Computed values

rev-vdW-DF2 run on dissociation of Ir(cyclo[C(CHCH3)CHCHCHCH])(COD)* into Ir(COD)* and cyclo[C(CHCH3)CHCHCHCH]* on the Ir(211) surface, cod: 1,5-cyclooctadiene (remark: this method missed its lab check; an adsorbate's ring lies on the surface, and has nearly left its metal) finished: intrinsic activation energy of the surface step, from the adsorbed reactant = 0.56 eV
r²SCAN+rVV10//rev-vdW-DF2 run on the reaction Mo(CH2CHCH2)Cp(CO)2* → Mo(CH2CCH2)Cp(CO)2* + H* on Mo(321) (remark: the same calculation in rev-vdW-DF2 missed its lab check; an adsorbate's ring lies on the surface, and has nearly left its metal; the barrier may be too low, as DFT didn't follow the whole path; the barrier may be far too high, as the path may not begin at the reactant's lowest pose) finished: intrinsic activation energy of the surface step, from the adsorbed reactant = 0.80 eV
rev-vdW-DF2 run on HCOOH* → HCO* + OH* step on p-cymene-precovered Ru(0001) (0.6 cymene nm⁻²), 1.59 nm² cell, cymene: p-cymene (remark: this method missed its lab check on clean surfaces' barriers) finished: intrinsic activation energy of the surface step, from the adsorbed reactant = 0.27 eV
RPBE//rev-vdW-DF2 run on elementary step O3* → O2* + O* on CO-covered Rh(111) with 9.9 preadsorbed CO per nm², lateral cell area: 1.01 nm² (remark: it may split as it lands) finished: intrinsic activation energy of the surface step, from the adsorbed reactant = 0.01 eV